Formula & Symmetry & Functional & Result \\
\hline
Ca$_3$Ga$_3$Al & C2/m, #12 & r2SCAN & per-atom electron population of the occupied Ga(4s) states 1.3; occupied Ga 4s band centre relative to E$_F$ -6.13 eV; per-atom electron population of the occupied Ga(4p) states 2.9; occupied Ga 4p band centre relative to E$_F$ -1.89 eV; per-atom electron population of the occupied Al(3p) states 2.4; occupied Al 3p band centre relative to E$_F$ -2.94 eV \\
Ba$_3$MgTe$_2$O$_9$ & P$\bar{3}$m1, #164 & r2SCAN & per-atom electron population of the occupied O(2p) states 5.1; occupied O 2p band centre relative to E$_F$ -4.45 eV \\
Ca$_2$AuSn$_3$ & Fmmm, #69 & r2SCAN & per-atom electron population of the occupied Au(5d) states 9.7; occupied Au 5d band centre relative to E$_F$ -5.19 eV; per-atom electron population of the occupied Sn(5s) states 1.5; occupied Sn 5s band centre relative to E$_F$ -8.04 eV; per-atom electron population of the occupied Sn(5p) states 3.4; occupied Sn 5p band centre relative to E$_F$ -2.91 eV \\
NaBiWO$_4$(SeO$_4$) & I$\bar{4}$, #82 & r2SCAN & per-atom electron population of the occupied Se(4p) states 1.4; VBM-referenced center of mass of the occupied Se 4p partial DOS -5.73 eV; per-atom electron population of the occupied O(2p) states 4.9; VBM-referenced center of mass of the occupied O 2p partial DOS -2.31 eV \\
NaEuCr$_2$O$_8$ & I$\bar{4}$m2, #119 & r2SCAN & per-atom electron population of the occupied Eu(5d) states 1.1; VBM-referenced center of mass of the occupied Eu 5d partial DOS -2.79 eV; per-atom electron population of the occupied Eu(4f) states 6.1; VBM-referenced center of mass of the occupied Eu 4f partial DOS -0.79 eV; per-atom electron population of the occupied Cr(3d) states 3.9; VBM-referenced center of mass of the occupied Cr 3d partial DOS -3.63 eV \\
Nb$_3$Al$_2$C & P4$_1$32, #213 & r2SCAN & per-atom electron population of the occupied Nb(4d) states 4.2; occupied Nb 4d band centre relative to E$_F$ -2.70 eV; per-atom electron population of the occupied Al(3p) states 2.3; occupied Al 3p band centre relative to E$_F$ -3.38 eV; per-atom electron population of the occupied C(2p) states 3.2; occupied C 2p band centre relative to E$_F$ -3.94 eV \\
K$_2$Te$_2$O$_5$ & P2$_1$/c, #14 & r2SCAN & per-atom electron population of the occupied K(3p) states 6.0; VBM-referenced center of mass of the occupied K 3p partial DOS -11.72 eV; per-atom electron population of the occupied Te(5s) states 1.3; VBM-referenced center of mass of the occupied Te 5s partial DOS -8.05 eV; per-atom electron population of the occupied Te(5p) states 2.0; VBM-referenced center of mass of the occupied Te 5p partial DOS -3.94 eV \\
Cs$_3$Ba$_2$PaS$_6$ & C2/m, #12 & r2SCAN+rVV10 & per-atom electron population of the occupied Cs(5p) states 6.0; VBM-referenced center of mass of the occupied Cs 5p partial DOS -7.72 eV; per-atom electron population of the occupied Ba(5p) states 6.0; VBM-referenced center of mass of the occupied Ba 5p partial DOS -11.57 eV; per-atom electron population of the occupied Pa(6d) states 2.8; per-atom electron population of the occupied Pa(5f) states 1.6 \\
C$_6$H$_{10}$Cu$_2$N$_{20}$ & P2$_1$/c, #14 & r2SCAN+rVV10 & per-atom electron population of the occupied Cu(3d) states 9.3; VBM-referenced center of mass of the occupied Cu 3d partial DOS -2.53 eV; per-atom electron population of the occupied C(2p) states 2.7; VBM-referenced center of mass of the occupied C 2p partial DOS -5.85 eV; per-atom electron population of the occupied N(2p) states 3.0; VBM-referenced center of mass of the occupied N 2p partial DOS -5.26 eV \\
Pd$_4$AuSn & C2/m, #12 & r2SCAN & per-atom electron population of the occupied Sn(5p) states 2.5; occupied Sn 5p band centre relative to E$_F$ -4.29 eV \\
SnHPO$_4$ & P2$_1$/c, #14 & r2SCAN+rVV10 & per-atom electron population of the occupied P(3p) states 1.1; VBM-referenced center of mass of the occupied P 3p partial DOS -6.42 eV; per-atom electron population of the occupied O(2p) states 5.0; VBM-referenced center of mass of the occupied O 2p partial DOS -4.21 eV \\
RbBiHgF$_6$ & P312, #149 & r2SCAN & per-atom electron population of the occupied Rb(4p) states 6.0; VBM-referenced center of mass of the occupied Rb 4p partial DOS -7.82 eV; per-atom electron population of the occupied Bi(6s) states 1.9; VBM-referenced center of mass of the occupied Bi 6s partial DOS -7.06 eV; per-atom electron population of the occupied Bi(6p) states 0.9; VBM-referenced center of mass of the occupied Bi 6p partial DOS -3.74 eV \\